Formula  Space group  Functional  Result
ZnBeS2  Pmn21  r2SCAN  bulk modulus 86 GPa
K2TeAt4  I4/mmm  r²SCAN+rVV10  volume 45.7 Å³/atom
PN2H  P212121, #19  r2SCAN  distance to the next valence band 0.34 eV
intermetallic MgPt6Cu  Fm-3m, #225  r2SCAN  interband ε2 (3 eV) 10; interband ε2 (5 eV) 4.4
C7H9LiO9S  P-1, #2  r²SCAN+rVV10 shifted to the HSE06 gap  refractive index at 589 nm (at 13° from a) 1.53; refractive index at 589 nm (nearly perpendicular to the ac plane) 1.80; refractive index at 589 nm (at 25° from c) 1.99
intermetallic Mg7InSn2  I4/mmm, #139  r2SCAN  electrons per atom (filled shells, In 5s) 1.6; band centre from the Fermi level (filled shells, In 5s) -6.12 eV; electrons per atom (filled shells, In 5p) 4.0; band centre from the Fermi level (filled shells, In 5p) -2.56 eV; electrons per atom (filled shells, Sn 5s) 1.7; band centre from the Fermi level (filled shells, Sn 5s) -8.14 eV
MnInCrO4 (manganese indium chromium oxide)  Imma, #74  r²SCAN+U  shear modulus 60.7 GPa; Young's modulus 162 GPa; Poisson ratio 0.33; density 5.66 g/cm³; hydrostatic bulk modulus 162 GPa; universal anisotropy index 0.34
K2PdVSe4 (potassium palladium vanadium selenide)  Fddd, #70  r²SCAN+rVV10  absorption of a small sphere in water (400 to 700 nm) 14 μm²/μm³; absorption of a small sphere in water (700 to 1350 nm) 4.5 μm²/μm³
NaCu2HgF8 (sodium copper mercury fluoride)  I422, #97  r2SCAN  states at the Fermi level 0.45 per eV per atom
intermetallic La3Cu2Zn  Cmmm, #65  r2SCAN  wavelength (dip in reflectance) 670 nm; reflectance (dip in reflectance) 54 %
LaY3Co8P8 (lanthanum yttrium cobalt phosphide)  P4/mmm, #123  r2SCAN  bulk modulus 143 GPa
Ca3SiO4Cl2  P21/c, #14  r²SCAN shifted to the HSE06 gap  refractive index at long wavelengths 1.68; electronic permittivity 2.83; refractive index at 589 nm 1.70; birefringence at long wavelengths 0.019; birefringence at 589 nm 0.020; Abbe number 54
intermetallic Ta4VMo3  Pmmm, #47  r2SCAN  mean Bader charge (Ta) 0.40 e; mean Bader charge (V) 0.38 e; mean Bader charge (Mo) -0.66 e
arsenopyrite-type RhSb2  -  r2SCAN  field gradient Vzz (Rh) 4.85 ×10²¹ V/m²; field gradient's asymmetry (Rh) 0.89
Am5As2O10Cl  C2/m  r2SCAN  volume 15.6 Å³/atom
Sr3Pd2O6 (strontium palladium oxide)  C2/c, #15  r2SCAN  electron effective mass 8.20 m_e
HgCd2F6 (mercury cadmium fluoride)  P42/mnm, #136  r2SCAN  electron density of states mass 0.45 m_e; effective density of conduction states at 300 K 7.5e+18 per cm³; distance to the next conduction band 1.40 eV; hole mass 3.6 m_e; hole density of states mass 14 m_e; effective density of valence states at 300 K 1.4e+21 per cm³
ScHf3Zr6  C2/m  r2SCAN  field gradient Vzz (Sc) 1.95 ×10²¹ V/m²; field gradient's asymmetry (Sc) 0.44; quadrupole coupling size (Sc) 10.4 MHz; highest NQR line (Sc) 2.18 MHz
CaSF  Cmce  r2SCAN  formation energy -2.89 eV/atom
La2MgPdO6 (lanthanum magnesium palladium oxide)  P21/c, #14  r2SCAN  energy above hull 0.0 meV/atom; cohesive energy 5.78 eV/atom; density 6.79 g/cm³
BaIr5Si3 (barium iridium silicide)  Cmcm, #63  r2SCAN  mean Bader basin volume (Ba) 23.3 Å³; mean Bader basin volume (Ir) 19.8 Å³; mean Bader basin volume (Si) 10.4 Å³
intermetallic Sc3Hf2  C2/c, #15  r2SCAN  cohesive energy with spin-orbit coupling 4.78 eV/atom
intermetallic AgZn6In  Pmm2, #25  r2SCAN  mean Bader charge (Ag) -0.34 e; mean Bader charge (Zn) 0.05 e; mean Bader charge (In) 0.03 e
intermetallic La2YMgCo  P4/mmm, #123  r2SCAN  volume 30.2 Å³/atom